| crystal | space group | theory | cell volume per atom [Å3/atom] |
|---|---|---|---|
| Ga3Cu2 | #164 | DFT-HSE06 | 15.4 |
| AgMgCsSe2 | #67 | DFT-PBEsol | 29.1 |